Computed values

| crystal | symmetry | system | method | remark | result | observed |
|---|---|---|---|---|---|---|
| Ti3NiPd2Ge3 | Amm2 | +4.5% uniaxial strain along [100] | DFT-PBEsol | without LO-TO splitting | highest zone-center phonon 280 cm⁻¹ | - |
| rhombohedral In3ScSe6 | R3 | - | DFT-PBEsol | - | lowest optical phonon at the zone centre (negative if imaginary) 51.15 cm⁻¹ | - |
| tetragonal Al2ZnMo | I-4m2 | - | DFT-PBEsol | - | volume 14.4 Å³ per atom | - |
| monoclinic Ga2Al3InN6 | Cm | -3% biaxial strain in the (001) plane | DFT-r2SCAN | - | volume 11.0 Å³ per atom | - |
| tetragonal Zn2SiO4 | I-42m | - | DFT-PBEsol | - | elastic Debye temperature 417.3 K | Zn2SiO4 (willemite, R-3): Debye temperature 815 K (298 K, calorimetric, effective value from heat capacity at room temperature) |
| orthorhombic AlZnCuTi | Pmmm | - | PET-OMAD-S (machine-learned potential) | - | volume 14.1 Å³ per atom | - |
| rhombohedral Cd4MgS2Se3 | R3m | - | r2SCAN+D4 | - | electron effective mass 0.14 electron masses | - |
| orthorhombic W4SiC3 | Fmm2 | - | DFT (LDA) | doubtful: it includes the strain energy of another functional's geometry | formation energy 0.13 eV per atom | - |
| trigonal AlBN2 | P3m1 | at 10 GPa | DFT-r2SCAN | - | change in volume -3.538 % | - |
| tetragonal Sr4GeS5 | I4 | at 1 GPa | DFT-HSE06 | - | change in volume -1.985 % | - |
| Rh4Bi4Se3S | R3 | - | DFT-HSE06 | - | calculated band gap 0.84 eV | - |
| trigonal TlYGeCl6 | P312 | - | r2SCAN+SOC | - | hole mass (harmonic mean over directions) 1.963 m_e | - |
| hexagonal AlCuY | P-62m | - | LAK | - | calculated band gap 0.00 eV | - |
| monoclinic Ni3CoFe | Cm | - | AM05 | - | density of states within about 0.4 eV of the Fermi level 1.182 states/eV per atom; spin polarisation near the Fermi level -58.25 %; largest spin moment on one atom 2.490 μB | - |
| AlAs | - | at 4.5 GPa | DFT-PBEsol | - | lattice constant a 5.577 Å; density 3.901 g/cm³; mean distance to the nearest neighbour 2.415 Å; shortest distance from As to its first shell of neighbours 2.415 Å; longest distance from As to its first shell of neighbours 2.415 Å; change in volume -5.381 % | AlAs (F-43m) at ambient pressure: density 3.729 g/cm³ (300 K); AlAs (zincblende, F-43m) at ambient pressure: a = 5.661 Å (298 K) |
| rhombohedral Ga2Bi2SrO7 | R32 | - | DFT-r2SCAN | - | calculated smallest direct gap 3.759 eV | - |